- Al3Ni2Y in P6/mmm: r²SCAN cell volume per atom 15.7 Å3/atom
- double perovskite Ba2CaO6Te: TASK excess of the minimum direct energy gap over Eg (DFT, TASK functional) 0.00 eV
- Co2Fe13 in C2/m: Meep, on r2SCAN extinction ratio of the wire-grid polariser at a wavelength of 193 nm 6.3 dB, TM transmittance of the wire-grid polarizer at 193 nm 21 %
- Zn3Te2Se in Imm2: r2SCAN+rVV10 cell volume per atom 26.1 Å3/atom